DFT results

Within HSEsol, ordered Mg0.25Cd0.75Te0.5S0.5 (Fmm2) is found to have an orientationally averaged effective hole mass (harmonic average) of 0.326 m_e, a G_VRH of 16.30 GPa, a Hill-averaged Young's modulus of 44.21 GPa, a max. Γ phonon freq. (computed cell) of 322.3 1/cm, an excess enthalpy over a mechanical mixture of I-42m MgCd3Te4 and I-42m MgCd3S4 of 41.36 meV/atom and a Poisson's ratio from the Hill-averaged bulk and shear moduli of 0.356.